Simulation summary

gaseous Al(OAc)2, name: bis(acetato)aluminium by binary-encounter-Bethe (BEB) theory on G0W0 levels//ωB97X-D3(BJ) (remark: not checked against measurements) -> electron kinetic energy at the ionisation cross-section peak (E$_{peak}$) 84 eV
perovskite SrTiO3 with 4 Ba for Sr in 8 formula units, one quasi-random cell, (111) film clamped to the lattice of SrRuO3, space group Cc, pseudocubic axes a ≤ b ≤ c by DFT (LDA) (remark: not checked against measurements; for one orientation of the dopants) -> unit-cell edge length a 3.883 Å, lattice constant b 3.883 Å, cell length c 3.885 Å, V/f.u. 58.58 Å³, average bond angle at anions shared by neighboring octahedra 177.0 degrees, maximum lattice angle deviation from 90° 0.6 degrees
Si$_2$Cl$_6$/PF$_3$-covered tetragonal MoSi$_2$(112) (Si-terminated, 3.2 PF$_3$/nm²), simulation cell of 1.24 nm² in the surface plane by RPBE//rev-vdW-DF2 (remark: the same calculation in rev-vdW-DF2 missed its lab check on clean surfaces; an adsorbed state may be short-lived) -> ΔE$_{ads}$ (negative for stable adsorption) 0.85 eV, ΔΔE_ads vs. clean surface (positive = weaker binding) 0.47 eV
the reaction Ru(CO)5* → Ru(CO)4* + CO* on Ru(0001) precovered with 5.0 O per nm², 1.59 nm² cell by optB88-vdW//rev-vdW-DF2 (remark: the same calculation in rev-vdW-DF2 missed its lab check on clean surfaces' barriers) -> apparent activation energy relative to the gas-phase reactant -3.41 eV, transition-state energy relative to that on the clean surface, both referenced to the gas phase 0.90 eV
amorphous Si3N4 with 4.3 NH2 and 4.3 NH per nm², etch step (*N)2(*NH)Si(OH) + H2O(g) → (*N)2Si(OH)2···*NH2 (H2O adding across the Si-N back bond (to *NH), with a neighbouring group of the surface as the proton's relay), at the Si that starts bonded to O at 1.64, N at 1.71, N at 1.79 and N at 1.86 Å, 1.16 nm² cell by rev-vdW-DF2//r2SCAN+rVV10 (remark: not checked against measurements; one patch of a glass that a learned potential made; one site of one small amorphous model; the surface is metastable, as it has a lower form) -> initial-state adsorption energy E$_{ad}$ (negative for binding) -0.71 eV
a shorted capacitor of wurtzite Al0.86B0.14N (0001) between Mo-ended MoN(0001) electrodes, 8 cation planes thick, ordered alloy with zigzag chains of the rarer cation, NiAs-type MoN strained to fit the film, single domain by r2SCAN+rVV10 (remark: this method missed its lab check; the electrode is strained by up to 6.4%; an interface reacted; includes any change in the interface's bonding) -> n-type SBH difference between polarization states (away from minus toward the electrode) -0.18 eV, effective screening length of the metal–ferroelectric interface -0.006 Å
B atom occupying an Ta site in amorphous Ta$_{75}$Si$_{25}$, site-averaged by PBEsol on r2SCAN geometries (remark: not checked against measurements; a learned potential made the glass; sites were chosen for an easy hop of the host's atom) -> hopping barrier to a neighbouring vacant Ta site 0.97 eV
ordered Hf$_{0.5}$Zr$_{0.5}$O$_2$ (No. 7), Sb$_{Hf}$, spin-polarized, total moment 1 μB at charge state -2 and 0 μB at charge state -3, not the lowest-energy structure but a metastable one at charge state -2 by HISS (remark: one charge is never the lowest (negative U); the same atoms are lower as another defect) -> ΔQ (-2/-3) 4.66 amu^½ Å, maximum atomic displacement between charge states -2 and -3 0.41 Å
a free-standing (0001) film of 6 cation layers cut from wurtzite (P63mc) AlN, 2×2 cell, with 2 × (OH⁻ added on the positive face and H⁺ added on the negative face) per 33 Å² cell by r2SCAN on r2SCAN+rVV10 geometries (remark: not checked against measurements; unsure, as the film's gap is nearly or fully closed in r2SCAN+rVV10; includes the effect of the field from its faces' net charge; the bare film is only metastable) -> H$_2$O uptake energy of the bare film, normalised to the number of charge pairs placed on its faces (negative if favourable) -6.051 eV
trimethylsilylated α-cristobalite SiO$_2$(101) (2.4 OSiMe3/nm², 2.4 OH/nm²), O atom (in a molecule with no bond to the surface; bonded to C; accepting 2 H bonds from O) of intact adsorbed 2,2,6,6-tetramethyl-3,5-heptanedione (enol), areal coverage of 0.61 per square nanometer by r2SCAN on r2SCAN+rVV10 geometries (remark: one of several forms of this termination) -> ground-state Bader charge of O -1.20 e, Bader charge on O in the core-hole state, including the charge of the hole -0.72 e, adsorbate Bader electron gain in the core-hole state (overstates charge transfer) 0.08
RuO$_4$* on bixbyite Y$_2$O$_3$(111) fluorinated with 3.1 bridging F per nm², not dissociated, surface concentration 0.52E14 cm-2 by r2SCAN+rVV10 (remark: not checked against measurements) -> binding energy to the surface (negative if bound) -1.35 eV
gas-phase ion-pair formation e⁻ + AlMe2(NMe2) → AlMe2⁻ + NMe2⁺ (rearranged) + e⁻ by r2SCAN-D4//ωB97X-D3(BJ) (remark: not checked against measurements) -> E$_{th}$ (thermochemical, 0 K) 9.05 eV
amorphous oxide of Ga and Zn in the atomic ratio 1:5, O atom (of a hydroxyl; neighbours Zn at 1.99 Å (which has 4 O), Zn at 2.03 Å (4 O), Zn at 2.31 Å (5 O); H at 0.966 Å; 0.97 Å from the defect) at an O vacancy holding two H (charge +2; as one H on metal and a hydroxyl; the missing O was bonded to 4 Zn; nearest metals Zn at 1.9 Å, Zn at 1.9 Å, Zn at 2.3 Å, Zn at 2.9 Å and Zn at 3.1 Å) by LAK on r2SCAN geometries (remark: such values missed their lab check; a learned potential made the glass) -> oxygen-17 quadrupolar coupling C_Q -7.31 MHz, η$_Q$ 0.63
(001)-oriented anatase TiO$_2$/HfO$_2$ superlattice, 5 and 1 cation planes in turn, stress-free, space group C2, the ideal anatase cell's axes a ≤ b, single domain at 0 K and fixed strain by r2SCAN+rVV10 with PBEsol's Born charges and ε∞ (remark: this method missed its lab check; functionals disagree on whether it's polar) -> out-of-plane dielectric constant between fields of ±1 MV/cm 23.2, induced polarization P$_{ind}$ (1 MV/cm, E ⊥ layers) 1.97 μC/cm2, volumetric energy density on charging to 1 MV cm⁻¹ perpendicular to the layer planes 0.97 J/cm³
amorphous Al2O3 on amorphous InGaZn4O7, Al atom (bonded to 5 O at 1.75 to 2.08 Å; bonded to the added O; 2.1 Å into the amorphous Al2O3 from the interface) at interstitial O (charge -2; 0.3 Å into the amorphous Al2O3 from the interface) in a stack by DFT-HSE06 (remark: one small model of the interface; includes a wider rearrangement of the stack; atoms move off their sites) -> aluminum partial atomic charge (IAO scheme, ground state) 1.32 e
alpha-quartz germanium dioxide, Hf$_{Ge}$-F$_{O}$ complex, charge 0, spin 1/2, about C1 symmetry, nucleus: O with 2 Ge at 1.74 to 1.77 Å, 1.77 Å from the atom with the most spin, the higher in isotropic coupling's size of 2 such by DFT-HSE06 (remark: this charge is never the stable one) -> smallest-magnitude principal value of the ¹⁷O hyperfine tensor -43.6 MHz, ¹⁷O A-tensor eigenvalue of intermediate magnitude -44.4 MHz, ¹⁷O HFC principal value A$_{ii}$ (greatest in magnitude) -114 MHz, core-polarization contribution to the ¹⁷O isotropic hyperfine coupling constant 18.7 MHz
RuAl(110) with 1.0 F per nm² on the terrace, etch step *RuF2 + *F → RuF3(g) (the Ru is an adatom, and takes F from the terrace), lateral cell area of 1.00 nm² by r2SCAN+rVV10 (remark: not checked against measurements; a higher saddle may lie on the way; r2SCAN+rVV10's magnetism here may be an artefact) -> forward activation energy 0.95 eV, E$_a$,rev (from the adsorbed products) 0.14 eV
O vacancy with added H near the interface of monoclinic HfO$_2$(001) on amorphous SiO$_2$, 0.6 Å into the a-SiO$_2$ from interface 1 by DFT-HSE06 (remark: one site in one model; the passivant doesn't stay bonded at the defect) -> total spin magnetic moment (q = +2) 1 μB, shortest interatomic distance from the H atom to a bonded neighbour, O, charge state +2 0.965 Å, atomic charge of H in the intrinsic atomic orbital basis, charge state +2 0.43 e, largest atomic Hirshfeld spin population, on Hf, charge state +2 0.36 μB
rutile titanium dioxide, Ru$_{Ti}$, charge +3, spin 1/2, about Cs symmetry, nucleus: Ti with 6 O at 1.88 to 2.14 Å, 3.68 Å from the atom with the most spin, mean of 4 alike by PBEsol on HSE06 geometries -> N↑ − N↓ in the atom's Voronoi cell 0.004 electrons
wurtzite gallium nitride, Li$_{Ga}$-Ge$_{Ga}$ complex, charge 0, spin 1/2, about Cs symmetry, nucleus: Ga with 4 N at 1.94 to 1.96 Å, 4.36 Å from the atom with the most spin, mean of 2 alike by DFT-HSE06 (remark: the isotropic part lacks core polarization) -> gallium-69 hyperfine parameter along the principal axis of weakest coupling -4.58 MHz, middle principal value of A(⁶⁹Ga) by magnitude -6.86 MHz, ⁶⁹Ga principal hyperfine coupling constant (largest in magnitude) -7.19 MHz
amorphous Ga-Zn oxide (Ga:Zn = 1:2), Zn atom (bonded to 4 O; 3.17 Å from the defect) at an O vacancy (charge +2; the missing O was bonded to 1 Ga and 3 Zn; nearest metals Ga at 2.1 Å, Zn at 2.3 Å, Zn at 2.4 Å, Zn at 2.5 Å and Zn at 3.2 Å) by DFT-r2SCAN (remark: such values missed their lab check; a learned potential made the glass) -> C_Q(⁶⁷Zn) -16.7 MHz, η$_Q$ 0.45
additional C atom in a-Ti$_{35}$Al$_{15}$N$_{50}$, in one cell, at the highest saddle of the easiest endless path, with nearby atoms N 1.41, N 1.41, Ti 2.08, Ti 2.24, Ti 2.51 Å away, without zero-point energy by DFT-r2SCAN (remark: not checked against measurements; the glass itself settled at a saddle, which makes this unsure; a most stable site has a host atom moved to another place, and a lower one may have been missed; for H in metallic glasses such barriers are mostly above the measured ones; a learned potential made the glass) -> diffusion barrier 3.54 eV
amorphous In-Ga-Zn oxide (In:Ga:Zn = 1:4:1), O atom (neighbours Ga at 1.82 Å (which has 4 O), Zn at 1.93 Å (3 O), In at 2.11 Å (6 O)), defect-free, quenched sample 4, 1 eV broadening, energy scale calibrated to ZnO's measured peak by r2SCAN with a full core hole (remark: not checked against measurements; a learned potential made the glass) -> O K-edge XANES peak height (absolute cross section, peak 1 of 3) 1.08 Mb, O K-edge XAS peak cross-section (peak 2 of 3) 0.79 Mb, σ$_{peak}$ (O K-edge XAS, peak 3 of 3) 0.40 Mb
Si(111) fully capped with H on top Si sites, 5.2 nm⁻² of which have been exchanged for Cl, one impact of a neutral 25 eV Ar atom, normal incidence, impact parameter 1.16 Å to Cl (2.0 Å above the top) and 1.16 Å to Si (0.1 Å below the top), slab at 0 K by r2SCAN+rVV10 on r2SCAN geometries (remark: not checked against measurements; one trajectory, not a mean) -> ΔE from the pre-impact slab and free projectile to the relaxed slab and everything that left it, at rest 4.23 eV
interstitial Ge in amorphous Ru$_{46}$W$_{28}$N$_{26}$, initially placed in the largest voids and relaxed, averaged over sites by DFT-r2SCAN (remark: a learned potential made the glass) -> Bader partial charge of germanium at the transition state of the lowest-activation-energy hop 0.30 e, V$_B$(Ge) at the TS of the lowest-E$_a$ hop 14.5 Å³, atomic magnetic moment of Ge at the saddle of the minimum-barrier hop 0 μB, first-neighbor distance of Ge at the saddle of the hop with the lowest activation energy 2.24 Å
the aqueous cleavage of the Si-Si bond of SiF3-SiH2BH3⁻ (a cluster model of boron-doped silicon) by F⁻, 3 further explicit waters, etchant at 1 mol/L, associative path by ωB97M-V/SMD//B3LYP-D4 (remark: this method missed its lab check; continuum solvation is poor at so high a charge) -> E$_{el}$(reactant complex) − E$_{el}$(separated reactants) -24.4 kJ mol⁻¹, electronic energy change on forming the intermediate adduct from the isolated reactants -62.1 kJ mol⁻¹, electronic energy of the second transition state relative to the separated reactants (Si-O forms, Si-Si breaks and H transfer) 60.7 kJ/mol, electronic energy of the post-reaction complex with respect to the separated reactants -180.8 kJ mol⁻¹
vacuum-separated ZrO$_2$ (001) slab containing 6 cation planes and constructed from the non-centrosymmetric orthorhombic structure (space group Pca2_1), polar c axis, 1 NH$_3$ adsorbed on each surface per 27 Å² cell, surfaces labeled by the as-cut polarization by r2SCAN on r2SCAN+rVV10 geometries (remark: not checked against measurements; the film left that phase as it relaxed, and what it became depends on the search; rough, as the bare film leaves this phase) -> ΔE per adsorbed NH$_3$ with respect to the clean film (negative when adsorption is favored) -0.901 eV
Ge$_2$PtY (No. 71), r2SCAN-relaxed structure, a < b < c by LAK -> ballistic conductance per unit area across the (111) plane 0.315 ×10¹⁵ S/m²
atomic Si adsorbed on ferromagnetic Ni(111), Si coverage 2.1 atoms/nm², lowest-energy site by RPBE on rescaled rev-vdW-DF2 geometries (remark: the same calculation in rev-vdW-DF2 missed its lab check on pure metals) -> Si adsorption energy relative to bulk Si, negative when exothermic -0.45 eV
Pt(CO)_ads → Pt_ads + CO_ads on platinum (111) by r2SCAN+rVV10//rev-vdW-DF2 (remark: this method puts whole depositions too far uphill) -> reaction energy for separately adsorbed reactants and products 0.17 eV
reaction RhO(MeCp)* → RhO* + (MeCp)* on Rh(100) by harmonic transition-state theory on r2SCAN+rVV10//rev-vdW-DF2 (remark: the same calculation in rev-vdW-DF2 missed its lab check on barriers) -> log10 of the reverse rate constant in s⁻¹ at 300 °C, per site at unit coverages 5.1
amorphous In-Ga oxide (In:Ga = 1:2), O atom (bonded to 1 In and 2 Ga; 3.40 Å from the defect) at interstitial H (charge -1; as a hydroxyl; nearest metals Ga at 2.3 Å, Ga at 2.5 Å, In at 2.5 Å, Ga at 2.9 Å and In at 3.0 Å) by DFT-r2SCAN (remark: not checked against measurements; a learned potential made the glass; metals trap two of the electrons, and in HSE06 such forms are almost never as stable as charge +1; includes a lasting rearrangement of the glass; without the cell's charged background, about 0.2 eV higher per unit of positive charge; with the core hole its sign may differ) -> O 1s binding energy shift in the initial-state approximation, relative to the O mean in the pristine film 0.18 eV, initial-state chemical shift of the O 1s XPS binding energy from the same atom's defect-free value 0.29 eV